Computed values

formula & space group & case & method & density of states within about 0.4 eV of the Fermi level [states/eV per atom] \\
\hline
hexagonal SrCuP & P-6m2 & point defect La_{Sr}, sublattice concentration 1/8 & LDA (VWN) & 0.309 \\